First-principles data

r²SCAN run on amorphous In-Ga-Zn-O (In:Ga:Zn = 2:1:1), O atom (bonded to 3 In and 1 Ga; 2.90 Å from the defect) at an O vacancy with one H 3.4 Å away (charge -1; as H on metal; the missing O was bonded to 3 In and 1 Zn; the metals nearest to the vacant site are Ga at 1.6 Å, In at 1.7 Å, In at 2.4 Å, Zn at 3.0 Å and In at 3.6 Å) (remark: not checked against measurements; a learned potential made the glass; metals trap two of the electrons, and in HSE06 such forms are almost never as stable as charge +1; without the cell's charged background, about 0.2 eV higher per unit of positive charge; with the core hole its sign may differ) finished: O 1s binding energy shift in the initial-state approximation, relative to the O mean in the pristine film = 0.53 eV, initial-state O 1s core-level shift (CLS) from the same atom's binding energy in the pristine structure = 0.19 eV
r2SCAN ΔSCF on r2SCAN+rVV10 geometries run on bare hexagonal La2O3(0001), C atom (bonded to O and Mo, and to O of the surface) of intact adsorbed Mo(CO)6, coverage 0.83 per nm² (remark: not checked against measurements; a bond of the surface opens; a little less sure, as it converged slowly) finished: C 1s XPS binding-energy shift w.r.t. C bonded to O and Mo in gas-phase hexacarbonylmolybdenum(0) = -2.12 eV, final-state (screening) part of the C 1s shift (relative to C bonded to O and Mo in gaseous hexacarbonylmolybdenum) = -1.20 eV
PBEsol run on Mo (space group Im-3m), adsorbed atomic S on the (110) surface, unreconstructed, with the step along [1-11], on the vicinal (5 4 -1) surface with terraces 11.5 Å wide, one S per 8.1 Å of step, with S at the step, bonded to 2 Mo of the step's edge and 1 Mo of the terrace (remark: not checked against measurements) finished: energy relative to the most stable terrace site = 0.12 eV
G0W0 from r2SCAN + r2SCAN relaxation energies run on zinc-blende ZnS, interstitial ruthenium (Ru_i) (remark: a lower state may be missing; less sure for a partly filled d or f shell; the host's gap may be too narrow; not converged with the cell's size; not checked against measurements) finished: trap level Et − Ev (+2/+1) = 1.59 eV
PBEsol run on 6-atom Ag cluster on hydroxylated monoclinic HfO2(-111), with 2.3 terminal OH and 2.3 bridging OH per nm², lowest form found, unreacted with the surface (remark: the same calculation in r2SCAN+rVV10 missed its lab check) finished: island binding energy per atom with respect to well-separated adatoms (> 0 if bound) = 1.31 eV, detachment energy of one atom to an isolated adatom = 1.94 eV, formation energy per atom with respect to bulk metal = 1.13 eV, average energy per atom needed to remove all atoms of the cluster from the surface to vacuum as free atoms = 1.96 eV, E_frag (4 + 2 atoms, fragments adsorbed) = 1.13 eV, E_frag (3 + 3 atoms, fragments adsorbed) = 2.11 eV
RPBE run on gallium antimonide (space group F-43m), in shear on (001) along [100], other stresses relaxed (remark: the same calculation in r2SCAN missed its lab check) finished: ideal shear strength (ISS) taken as the first peak in true stress = 6.21 GPa
HSE06 on r2SCAN geometries run on amorphous indium-zinc oxide (2:1 In:Zn), H atom (of a hydroxyl; nearest O at 1.018 and 1.58 Å; its O has In at 2.13 Å (which has 5 O), Zn at 2.25 Å (4 O), In at 2.28 Å (6 O)) at interstitial H (charge +1; as a hydroxyl; nearest metals In at 2.5 Å, In at 2.6 Å, Zn at 2.7 Å, In at 2.8 Å and Zn at 2.9 Å) (remark: such values missed their lab check, which had only other elements; a learned potential made the glass) finished: ²H NMR quadrupolar coupling parameter C_Q = 0.152 MHz, asymmetry parameter of the nuclear quadrupole interaction = 0.11
HSE06 run on zinc-blende silicon carbide, substitutional chromium on the silicon site (Cr_Si), 3C polytype, charge 0, spin 1, about Td symmetry, nucleus: Cr with 4 C at 1.95 Å, part of the defect and with the most spin (remark: transition-metal guests' couplings missed their lab check; the orbital term is left out, and may be large) finished: isotropic component of the chromium-53 hyperfine tensor = 16.4 MHz, anisotropic hyperfine constant b of ⁵³Cr (A∥ = a + 2b) = 0.00 MHz
PBEsol on r2SCAN geometries run on Ti2CN (space group I4_1/amd), diffusion of titanium-site sodium via titanium vacancies, an ordered alloy (remark: the same calculation in r2SCAN missed its lab check; diffusion in real samples may be far faster) finished: Ea for diffusion, equilibrium cv, vs. bulk Ti = 10.41 eV
PBEsol + Kubo-Greenwood run on amorphous solid Mo36Si54N10, melt-quenched, atoms at rest (remark: the same calculation in r2SCAN missed its lab check on glasses; the true value may be far higher, owing to localization; glasses richer in Si come out far too low; quenched so fast that a real film may be bonded otherwise; a learned potential made the glass) finished: ρ_res = 312 μΩ-cm
HSE06 run on regular Si–Si bond with a single additional H atom, near the SiO2/Si-strained Si0.5Ge0.5(001) interface, 1.6 Å into the Si0.5Ge0.5 from interface 1 (remark: one site in one model; its depth differs with its charge; not checked against measurements) finished: passivation energy referenced to molecular H2 (negative = exothermic, EF at mid-gap of Si0.5Ge0.5) = 1.26 eV
r2SCAN+rVV10 run on α-cristobalite SiO2(101) with a single-silanol density of 4.9 nm⁻², band of the bend of CH bonded to two C and Zr (mixed with the C-C stretch of CH bonded to two C and Zr; the 4th highest in wavenumber of 6 such; 2 modes per cell) at the reacting site after the step O-SiMe3* + ZrCp(NMe2)3 → O-Zr(C5H5)(NMe2)2* + SiMe3(NMe2) (earlier: SiMe3(NMe2) binds at O-H and loses NMe2 as HNMe2), 1.6 nm² cell (remark: such values missed their lab check in r2SCAN+rVV10; the product may have lower forms) finished: intensity-weighted band centre (harmonic) = 1047 cm⁻¹, harmonic frequency with H replaced by D = 796 cm⁻¹
LAK on r2SCAN geometries run on amorphous In-Ga-Zn-O (In:Ga:Zn = 10:1:1), O atom (bonded to 4 In; 2.82 Å from the defect) at interstitial H (charge +1; as a hydroxyl; nearest metals In at 2.5 Å, In at 2.6 Å, In at 2.6 Å, In at 2.7 Å and In at 3.2 Å) (remark: such values missed their lab check; a learned potential made the glass) finished: ¹⁷O QCC (C_Q) = 1.74 MHz
rev-vdW-DF2//r2SCAN+rVV10 run on a-Si3N4 (NH2 areal density = 4.3 nm⁻², NH areal density = 4.3 nm⁻²), etch step (*N)3Si(NH2) + HF(g) + NH3(g) → (*N)2SiF(NH2) + *NH + NH3(g) (HF breaking the Si-N back bond, with NH3 as the proton's relay), at the Si that starts bonded to N at 1.73, N at 1.73, N at 1.79 and N at 1.79 Å, whose 1.79 Å bond breaks, 1.16 nm² cell (remark: r2SCAN+rVV10 missed its lab check on barriers; a higher saddle may lie on the way; a lower path may exist; its edge-sharing tetrahedra may be unusually reactive; one patch of a glass that a learned potential made; one site of one small amorphous model; other bonds change too; the product has a lower form; the saddle covers only a later part of the step; the saddle covers only part of the step; the surface is metastable, as it has a lower form) finished: ΔE‡_rev (from an intermediate) = 0.47 eV
r2SCAN+rVV10 run on monoclinic (P21/c) HfO2 with Si on 6.25% of the cation sites and Ce on 6.25% of the cation sites, stress-free, one quasi-random Hf28Si2Ce2O64 cell (remark: not checked against measurements) finished: energy difference from the polar Pca2_1 phase, E − E(Pca2_1) = -35.5 meV per formula unit
r²SCAN run on near-interface oxygen interstitial in SiO2/Si(001) model 3, 6.7 Å into the Si from interface 2, bonded to 2 Si at charge 0, Fermi level at the VBM of Si, against O2 molecules (remark: one site in one model; not converged with the cell's size; not checked against measurements) finished: defect formation energy in charge state 0 = -2.96 eV
RPBE//rev-vdW-DF2 run on SiFCH3/HfSi(210) (Si termination, lattice parameters b < c < a) (remark: the same calculation in rev-vdW-DF2 missed its lab check) finished: ΔE_form (ref. CH4(g), SiH4(g), HF(g), H2(g)) = -0.83 eV
LDA run on Sn-doped monoclinic ZrO2 (P21/c) with 6.25% of cation sites substituted, clamped to the polar phase's (111) plane at +2% biaxial strain, in its own lowest orientation, one quasi-random Zr30Sn2O64 cell (remark: not checked against measurements) finished: relative energy with respect to the ferroelectric Pca2_1 film = -9.0 meV per formula unit
HSE06 run on missing O atom with S added, near the boundary of amorphous Al2O3 on amorphous InGa3Zn2O8, 0.3 Å into the amorphous InGa3Zn2O8 from interface 1 (remark: one site in one model; the glass itself may hold the carrier; the passivant doesn't stay bonded at the defect; includes a wider rearrangement of the stack; an unsure charge correction; its depth differs with its charge; this method missed its lab check) finished: (+6/0) charge transition level above the VBM of amorphous InGa3Zn2O8 = 2.05 eV
rev-vdW-DF2 run on amorphous InGaZnO4 with 6.9 OH per nm², band of the torsion of OH bonded to Ga (one mode per cell) at the reacting site before the step O-HfCl3* + H2O → O-HfCl2(OH)* + HCl (earlier: HfCl4 binds at O-H and loses Cl as HCl), 1.2 nm² cell (remark: such values missed their lab check in r2SCAN+rVV10; one small patch, and a learned potential made the glass; other bonds also changed, which the equation doesn't show) finished: ω_harm = 555 cm⁻¹
r²SCAN run on tungsten carbide (space group P-6m2), substitutional osmium on the carbon site (Os_C) finished: Os Bader charge = -0.81 e, Os site moment, m(Os) = 0 μ_B, defect relaxation volume = 16.3 Å^3, nearest Os–C separation = 2.20 Å, nearest Os–W separation = 2.32 Å
HSE06 run on beta-gallium oxide, vacancy-calcium pair (v_Ga–Ca_Ga), on the Ga site with 4 O neighbours at a mean 1.84 Å and the Ga site with 4 O neighbours at a mean 1.84 Å, net spin 3 μB at charge +3 and 4 μB at charge +2 (remark: it has rearranged away from the named sites; the same atoms are lower as another defect; the spin is unsure; one charge is never the lowest (negative U); one vibration describes it poorly; the host also self-traps holes; such barriers missed their lab check, and real ones can be far lower) finished: ΔEb for hole capture, q = +2 (classical, from potential energy curves along the configuration coordinate) = 0.75 eV
HSE06 on r2SCAN geometries run on rutile-phase SnO2(110), bare, recoil ejection of Sn from the surface, kick along the outward normal to the Sn atom, which has 5 Sn-O bonds to the surface and lies 1.59 Å below the highest atom, 1.29 nm² cell at 0 K (remark: not checked against measurements) finished: ΔE for removal of neutral Sn to infinity (all atoms frozen) = 15.48 eV
HSE06 run on near-interfacial O_i defect in an a-Al2O3/a-InGaZn4O7 stack, 0.1 Å into the amorphous Al2O3 from interface 1, bonded to 2 O at charge +2, bonded to 2 Al + 3 Zn at charge -2 (remark: one site in one model; includes a wider rearrangement of the stack; the defect moves or rebonds away from this site; not converged with the cell's size; this method missed its lab check) finished: U_eff = E(q+1) + E(q−1) − 2E(q) at q = -1 = -0.28 eV